Simulation summary

| Crystal | Theory | Remark | ΔE(terrace → step foot) [eV] |
|---|---|---|---|
| single Ru adatom at a B step (with a triangular microfacet) of Ru(0001), with Al in every third edge site | RPBE | functionals disagree on its spin; the added element's arrangement is assumed | -0.355 |